First-principles data

Formula  Space group  Theory  Result
lithium magnesium titanium selenide (Li₂MgTiSe₄)  P2/m  DFT (PBEsol)  G_VRH 27.17 GPa; Young's modulus E in the Hill approximation 68.72 GPa; VRH Poisson's ratio 0.265; longitudinal wave speed cL in a polycrystal 4.385 km s⁻¹; vt (polycrystal) 2.480 km s⁻¹; θD from elastic constants 308.3 K
SnZn₂GeAs₄  I4̄  PET-OMat-S (machine-learned potential)  G_VRH 32.65 GPa; Young's modulus E in the Hill approximation 81.63 GPa; elastic stiffness constant C11 82.44 GPa; elastic stiffness constant C12 40.07 GPa; elastic stiffness constant C13 40.00 GPa; elastic stiffness constant C33 84.94 GPa